Computed values

C_O with added F near the a-SiO₂/a-InGaZnO₄ interface, in the amorphous InGaZnO₄, 5.4 Å away from interface 1
functional: HISS
remark: one site in one model; includes a wider rearrangement of the stack; a lower state of another sort isn't counted; an unsure charge correction; not checked against measurements
binding energy of F relative to a free F atom (positive if bound), Fermi level at the VBM of amorphous InGaZnO₄: 3.22 eV
binding energy of F relative to a free F atom (positive if bound), Fermi level at midgap of amorphous InGaZnO₄: 4.99 eV

F-decorated V_O near the interface between amorphous Al₂O₃ and the (-201) face of β-Ga₂O₃, in the amorphous Al₂O₃, 1.4 Å away from interface 1
functional: HSE06
remark: one site in one model; a lower structure may be missing; not checked against measurements
binding energy (positive if bound) relative to a free F atom (Fermi level at the VBM of β-Ga2O3): 3.31 eV
binding energy (positive if bound) relative to a free F atom (Fermi level at mid-gap of β-Ga2O3): 5.40 eV

Ge dangling bond (backed by three Ge) with added F near the interface of GeO2 on Ge(001) (model 2), at a depth of 2.3 Å in the Ge from interface 1
functional: HISS
remark: one site in one model; the site was built around H, so may be tight; a lower structure may be missing; not checked against measurements
binding energy Eb referenced to an isolated F atom, positive for a bound state, with the defect charge unchanged at 0: 4.75 eV
energy required to remove F as a free atom with EF at the top of the Ge valence band: 4.75 eV
binding energy relative to an isolated F atom with the Fermi level at Ge midgap (positive = bound): 4.55 eV
fluorine binding energy referenced to the free atom for a Fermi level at the germanium conduction band edge (positive when bound): 4.08 eV

a Ga dangling bond (backed by three N) with added F near the interface of Si3N4 on the polar faces of Al0.25Ga0.75N, 0.6 Å into the Al0.25Ga0.75N from interface 1, the metal face, (0001), of Al0.25Ga0.75N against Si3N4
functional: HISS
remark: one site in one model; the defect moves or rebonds away from this site; the site was built around H, so may be tight; a lower structure may be missing; the passivant also bonds to other atoms; not checked against measurements
binding energy relative to an isolated F atom with the Fermi level at the conduction band minimum of Al₀.₂₅Ga₀.₇₅N (positive = bound): 4.64 eV

SiO₂ on Si(001), model 2, Si dangling bond (backed by three Si, a centre of the Pb family) with added F near the interface, at a depth of 1.1 Å in the Si from interface 1
functional: HSE06
remark: one site in one model; the site was built around H, so may be tight; a lower structure may be missing; not checked against measurements
binding energy Eb referenced to an isolated F atom, positive for a bound state, with the defect charge unchanged at 0: 5.45 eV
energy required to remove F as a free atom with EF at the top of the Si valence band: 5.45 eV
binding energy relative to an isolated F atom with the Fermi level at Si midgap (positive = bound): 5.45 eV
fluorine binding energy referenced to the free atom for a Fermi level at the silicon conduction band edge (positive when bound): 5.31 eV

•N≡Ga3 dangling bond with an added F, near the interface of SiO₂ on polar-face Al₀.₂₅Ga₀.₇₅N, d = 1.1 Å into Al₀.₂₅Ga₀.₇₅N, interface 2: N-polar Al₀.₂₅Ga₀.₇₅N(000-1)/SiO₂
functional: HSE06
remark: one site in one model; the site was built around H, so may be tight; a lower structure may be missing; the passivant doesn't stay bonded at the defect; the defect moves or rebonds away from this site; not checked against measurements
binding energy Eb referenced to an isolated F atom, positive for a bound state, with the defect charge unchanged at -1: 1.39 eV
binding energy relative to an isolated F atom with the Fermi level at the conduction band minimum of Al₀.₂₅Ga₀.₇₅N (positive = bound): 2.59 eV